{"compound": "AgBaSb", "space_group": "#194", "system": "La_Ba center, at the chemical potential limit most favorable to the defect", "method": "r2SCAN+rVV10 with HSE06 band edges", "formation energy (charge +1, Fermi level at VBM) [eV]": 0.47, "formation energy (charge -1, Fermi level at VBM) [eV]": 1.53}
{"compound": "cubic FeKRb₂F₆", "system": "(111) surface plane, terminated by half a plane of K, with Rb beneath, from the bulk band edges", "method": "r2SCAN+U", "valence band maximum below the vacuum level [eV]": 5.24}
{"compound": "C14 Be₂Re", "system": "(101̄0) surface plane, terminated by half a plane of Be, with 2 Be and Re₂Be beneath", "method": "r²SCAN", "specific surface energy [J/m²]": 3.14}
{"compound": "La4Bi2S9", "space_group": "Pnma", "system": "(100) surface, ending in half a plane of S over S, La, BiS, Bi, S, S, S, S, La, La, La, S, S, S, S, La, La, La, S, S, S, S, Bi, BiS, La, S, 2 S and S", "method": "r2SCAN+rVV10", "change in distance of the outermost S atoms from the slab midplane on relaxation [angstrom]": -0.09}
{"compound": "Lu₃Ga₅O₁₂ garnet", "system": "N_O center", "method": "r2SCAN with HSE06 band edges", "acceptor ionization energy (0/-1) [eV]": 2.42, "(0/-1) CTL below the CBM [eV]": 2.78}
{"compound": "GaN (gallium nitride)", "system": "Fe_Ga–Fᵢ", "method": "HSE", "remark": "Fe_Ga–F_i(+1) can rearrange into a lower defect; Fe_Ga–F_i can rearrange into a lower defect; F_i can rearrange into a lower defect", "association energy for Fermi level at the valence band maximum (positive means attraction) [eV]": -0.14}
{"compound": "inverse trirutile WV₂O₆", "system": "neutral Va_O center, 8j site at (0.3, 0.3, 0.34), O-rich conditions", "method": "r2SCAN+U", "formation energy E_f [eV]": 5.38}
{"compound": "IrSbP", "space_group": "#14", "system": "(001) surface plane, Sb-terminated, with P beneath, from the bulk band edges", "method": "HSE", "valence band maximum below the vacuum level [eV]": 5.17}
{"compound": "antifluorite rubidium selenide", "space_group": "#225", "system": "(110) surface plane, Rb₂Se-terminated, with Rb₂Se beneath, from the bulk band edges", "method": "HSE", "valence band maximum below the vacuum level [eV]": 4.10}
{"compound": "Ca₄Ni₃C₃N₂", "space_group": "#12", "system": "(100) surface plane, Ca-terminated, with N beneath", "method": "r²SCAN", "work function φ [eV]": 3.04}
{"compound": "GaSrGeH", "space_group": "#156", "system": "(101̄0) surface plane, Sr-terminated, with Ge beneath, from the bulk band edges", "method": "HSE", "E_vac − E_CBM [eV]": 1.27}
{"compound": "Cu(OH)F (copper hydroxyfluoride)", "space_group": "#14", "system": "(111̄) surface plane, F-terminated, with Cu beneath", "method": "r2SCAN+rVV10", "change in distance of the outermost F atoms from the slab midplane on relaxation [angstrom]": -0.10}
{"compound": "CuPtLa₂", "space_group": "#26", "system": "(010) surface plane, LaCu-terminated, with LaCu beneath", "method": "r²SCAN", "work function φ [eV]": 2.69}
{"compound": "LuₓGd₁₋ₓTaO₄ (x = 0.125)", "space_group": "#13", "system": "randomly substituted solid solution", "method": "r²SCAN", "ΔEf [eV/atom]": -3.51}
{"compound": "BeCdSe₂", "space_group": "#33", "system": "Va_Cd center", "method": "r2SCAN with HSE06 band edges", "zero-phonon line for electron capture in charge state -1 [eV]": 1.68, "relaxation energy for electron capture in charge state -1 [eV]": 0.34, "average phonon energy for electron capture in charge state -1 [meV]": 43, "Huang–Rhys factor S (lower bound, electron capture, q = -1)": 7.9, "classical CC-diagram barrier to nonradiative electron trapping by a defect of charge -1 [eV]": 1.31, "vertical emission energy for radiative electron capture by the -1 state [eV]": 1.34}
{"compound": "beta-lithium orthotantalate", "system": "Ta_Li center, Wyckoff site 8f, x = 0.04, y = 0.1, z = 0.13", "method": "DD-RSH-CAM", "remark": "further charges may be stable", "acceptor ionization energy (0/-1) [eV]": 6.30, "(0/-1) CTL below the CBM [eV]": 1.65, "(-1/-3) CTL above the VBM [eV]": 6.69, "(-1/-3) CTL below the CBM [eV]": 1.26, "(-3/-4) CTL above the VBM [eV]": 7.33, "(-3/-4) CTL below the CBM [eV]": 0.62}
{"compound": "GaP", "system": "C migration by the interstitial mechanism, zinc-blende, charge 0", "method": "RPA+ on HSE06's orbitals", "energy barrier for migration in three dimensions [eV]": 0.70}
{"compound": "monoclinic hafnia", "space_group": "#14", "system": "N_O–Nb_Hf", "method": "HSE", "remark": "the host may rearrange around N_O–Nb_Hf(+4)", "total magnetisation (charge state +4) [μ_B]": 0}
{"compound": "sillenite bismuth silicon oxide", "system": "Oᵢ center, at the chemical potential limit most favorable to the defect", "method": "r2SCAN with HSE06 band edges", "remark": "further charges may be stable", "formation energy (charge +2, Fermi level at VBM) [eV]": 0.46, "formation energy (charge +1, Fermi level at VBM) [eV]": 1.58, "formation energy (charge 0, Fermi level at VBM) [eV]": 2.32, "formation energy (charge -1, Fermi level at VBM) [eV]": 3.79, "formation energy (charge -2, Fermi level at VBM) [eV]": 5.21}
{"compound": "InAs₁₋ₓSbₓ (x = 0.244)", "space_group": "#216", "system": "randomly substituted solid solution", "method": "r2SCAN+rVV10", "average volume per atom [Å³ per atom]": 29.6}
{"compound": "h-BN", "space_group": "P63/mmc", "system": "vacancy of B next to a vacancy of N", "method": "HSE", "remark": "the host may rearrange around v_B–v_N(-2)", "(-1/-2) CTL above the VBM [eV]": 4.11, "(-1/-2) CTL below the CBM [eV]": 1.44}
{"compound": "Zn₂NaRbP₂", "space_group": "#164", "system": "Rb_Na center, at the chemical potential limit most favorable to the defect", "method": "r2SCAN with HSE06 band edges", "defect formation energy with EF halfway between the VBM and CBM [eV]": 0.80}
{"compound": "Sn₂Cd₂SbP₃", "space_group": "#5", "system": "Sn_Cd center", "method": "r2SCAN+rVV10 with HSE06 band edges", "remark": "further charges may be stable", "(+2/+1) CTL above the VBM [eV]": 0.66, "(+2/+1) CTL below the CBM [eV]": 0.14, "(+1/0) CTL above the VBM [eV]": 0.74, "donor ionization energy (+1/0) [eV]": 0.06}
{"compound": "tetragonal rutile tin dioxide", "system": "In_Sn–In_Sn", "method": "HSE", "(+1/0) CTL above the VBM [eV]": 0.20, "donor ionization energy (+1/0) [eV]": 2.64, "acceptor ionization energy (0/-1) [eV]": 0.62, "(0/-1) CTL below the CBM [eV]": 2.22, "(-1/-2) CTL above the VBM [eV]": 1.16, "(-1/-2) CTL below the CBM [eV]": 1.68}
{"compound": "AsS₂", "space_group": "#4", "system": "single As ↔ S site swap, charge: 0", "method": "r2SCAN+rVV10", "antisite pair formation energy (nearby sites) [eV]": 1.17}
{"compound": "spinel Y2MgS4", "space_group": "Fd-3m", "system": "Zr on Y's site", "method": "r2SCAN with HSE06 band edges", "remark": "further charges may be stable", "E_ZPL (hole capture, initial charge 0) [eV]": 2.21, "relaxation energy for hole capture in charge state 0 [eV]": 0.36, "average vibrational quantum for hole capture by a center of charge 0 [meV]": 38, "lower limit of the Huang-Rhys parameter for hole capture at q = 0": 9.6, "classical hole capture barrier (q = 0) [eV]": 2.36, "emission peak energy for radiative hole capture in charge state 0 [eV]": 1.85}
{"compound": "Tm₂OS₂", "space_group": "#14", "system": "(001) surface plane, S-terminated, with S and O beneath, from the bulk band edges", "method": "r²SCAN", "remark": "4f levels left out", "E_vac − E_CBM [eV]": 3.40}
{"compound": "ordered Ga₀.₅Al₀.₅P", "space_group": "#115", "system": "Mg_Ga center", "method": "DD-RSH-CAM", "acceptor ionization energy (0/-1) [eV]": 0.06, "(0/-1) CTL below the CBM [eV]": 2.34}
{"compound": "Bi₃PS₃", "space_group": "#11", "system": "(100) surface plane, S-terminated, with Bi beneath", "method": "r2SCAN+rVV10", "change in distance of the outermost S atoms from the slab midplane on relaxation [angstrom]": -0.07}
{"compound": "Zn₂SrBaO₂Se₂", "space_group": "#156", "system": "N_O center, Wyckoff 1c, x = 2/3, y = 1/3, z = 0.93", "method": "r2SCAN with HSE06 band edges", "E_ZPL (hole capture, initial charge -1) [eV]": 1.83, "relaxation energy for hole capture in charge state -1 [eV]": 0.52, "average vibrational quantum for hole capture by a center of charge -1 [meV]": 31, "lower limit of the Huang-Rhys parameter for hole capture at q = -1": 16.5, "classical hole capture barrier (q = -1) [eV]": 0.84, "emission peak energy for radiative hole capture in charge state -1 [eV]": 1.32}
{"compound": "ordered In₀.₈₇₅Al₀.₁₂₅As", "space_group": "#216", "system": "hole trapped by its own lattice distortion", "method": "r2SCAN+rVV10", "remark": "no self-trapped carrier was found", "energy gain upon self-trapping [eV]": 0.00}
{"compound": "double perovskite MoNiBa₂O₆", "system": "(100) surface plane, terminated by half a plane of Ba, with O beneath, from the bulk band edges", "method": "r2SCAN+U", "E_vac − E_CBM [eV]": 1.12}